Computed values

1. Ca2 Ce1 N4 Ta1 (space group P2/m): r2SCAN meta-GGA dNN(Ta–N) 2.12 angstrom, dNN(Ce–N) 2.38 angstrom, dNN(Ca–N) 2.44 angstrom
2. C16H11NOS2 (space group P-1): r2SCAN+rVV10 dNN(C–H) 1.08 angstrom, dNN(C–O) 1.21 angstrom, dNN(C–N) 1.33 angstrom, minimum C–C interatomic distance 1.37 angstrom, dNN(N–S) 1.63 angstrom, dNN(C–S) 1.71 angstrom